Simulation summary

Q: What does r2SCAN+rVV10 give for SiCl4 adsorbed on Cu(100), with half a layer of Cl in fourfold hollows (c(2×2)) (coverage 0.99 per nm², intact) (remark: not checked against measurements)?
A: The adsorption energy E_ads (negative = exothermic) is -0.37 eV.

Q: What does ωB97M-V//r2SCAN+rVV10 give for Mo(CO)6 adsorbed on Si-CH3-terminated a-SiO2 (4.1 Si-CH3 nm⁻²) (coverage 0.69 per nm², intact) (remark: not checked against measurements; one small patch, and a learned potential made the glass)?
A: The adsorption energy E_ads (negative = exothermic) is -0.59 eV.

Q: What does HSE06-D3//r2SCAN+rVV10 give for CoCp(CO)2 adsorbed on hydroxylated monoclinic HfO2(-111), with 2.3 terminal OH and 2.3 bridging OH per nm² (coverage 0.76 per nm², intact) (remark: not checked against measurements; a bond of the surface opens)?
A: The adsorption energy E_ads (negative = exothermic) is -1.03 eV.

Q: What does vdW-DF2 give for HBr adsorbed on Ru(0001) precovered with 1 ML H in fcc hollows (coverage 0.99 per nm², intact) (remark: not checked against measurements)?
A: The adsorption energy E_ads (negative = exothermic) is -0.17 eV.

Q: What does optB88-vdW//rev-vdW-DF2 give for SiH3CH2CHCH2 adsorbed at the (011) face of IrSi with Si termination (axis convention b < a < c) (remark: the same calculation in rev-vdW-DF2 missed its lab check; a pose with a barely broken bond is lower; some starts fell apart, so it may be short-lived)?
A: The E_ads (negative if bound) is -1.17 eV and the formation energy (gas-phase references: CH4, SiH4, H2) is 1.83 eV.

Task: estimate the r2SCAN+rVV10 result for H2S on clean NiAl(110) (coverage 1.08 per nm², intact) (remark: this method missed its lab check).
Answer: adsorption energy E_ads (negative = exothermic) -0.46 eV

Task: estimate the HSE06-D3//r2SCAN+rVV10 result for Ti(OiPr)4 adsorbed on β-Si3N4(0001) with 6.0 F and 6.0 NH per nm² (coverage 0.67 per nm², intact) (remark: not checked against measurements).
Answer: adsorption energy E_ads (negative = exothermic) -1.12 eV

Task: estimate the ωB97M-V//r2SCAN+rVV10 result for H2O on the clean bixbyite Y2O3(111) surface (coverage 0.52 per nm², intact) (remark: at best metastable, as a reacted form is lower in r2SCAN+rVV10).
Answer: adsorption energy E_ads (negative = exothermic) -0.99 eV